Zn2Fe3RhO8 in R-3m by r2SCAN+U -> average electron effective mass 3.00 m_0
Cu3PtO6 in R3 by r2SCAN -> G-modulus 66.0 GPa, Young's modulus of elasticity 179 GPa, Poisson's ratio 0.35, calculated density 8.00 g/cm³, bulk modulus 203 GPa, universal elastic anisotropy (A_U) 0.35
Ta3VMo4 in P4/mmm by r2SCAN -> 5d-projected local density of states at the Fermi level per eV per tantalum atom 0.37, 3d-projected local density of states at the Fermi level per eV per vanadium atom 0.72, 4d-projected local density of states at the Fermi level per eV per molybdenum atom 0.60
NiSeO2 in P1 by r2SCAN+U shifted to the HSE06 gap -> refractive index n (λ → ∞) 2.19, high-frequency dielectric constant 4.78, refractive index at 589 nm 2.36, birefringence Δn at long wavelengths 0.181, 589 nm birefringence 0.240, absorption threshold for vertical transitions at α = 1 μm⁻¹ 2.54 eV
K2MnTiS4 in Fddd by r2SCAN+rVV10 -> magnetization M 0.00 Bohr magnetons per atom
Zr6PtIn2 in P-62m by r2SCAN -> Zr–Pt nearest-neighbor distance 2.72 Å, Zr–In nearest-neighbor distance 3.05 Å
SrMgSn in Pnma by r2SCAN -> Mg–Sn nearest-neighbor distance 2.96 Å, Sr–Sn nearest-neighbor distance 3.42 Å
YPtSb in F-43m by r2SCAN -> average atomic basin volume of yttrium from Bader analysis 15.3 Å3, average atomic basin volume of platinum from Bader analysis 27.0 Å3, average atomic basin volume of antimony from Bader analysis 29.1 Å3
La2Pt3CuZn4 in P-4m2 by r2SCAN -> La 5d electron count per atom (filled states) 2.3, centre of gravity of the occupied La 5d states with respect to the Fermi energy -2.80 eV, La 4f electron count per atom (filled states) 0.2, centre of gravity of the occupied La 4f states with respect to the Fermi energy -2.19 eV, Pt 5d electron count per atom (filled states) 9.2, centre of gravity of the occupied Pt 5d states with respect to the Fermi energy -3.39 eV
Fe7Co4Ga in P-1 by r2SCAN -> d ln M/d ln V 0.48, bulk modulus 182 GPa
RhPt9Ga2 in P4/mmm by r2SCAN -> 4d-projected local density of states at the Fermi level per eV per rhodium atom 2.03, 5d-projected local density of states at the Fermi level per eV per platinum atom 0.98, 4s-projected local density of states at the Fermi level per eV per gallium atom 0.093, 4p-projected local density of states at the Fermi level per eV per gallium atom 0.11
TlTcHBr6 in P1 by r2SCAN+rVV10 -> Néel temperature 15 K, MFA critical temperature T_c 23 K, Curie-Weiss temperature θ_CW -40 K, bandwidth of spin-wave excitations 5.5 meV, speed of the fastest magnons 3.6 km s⁻¹, velocity of the slowest spin waves 1.5 km s⁻¹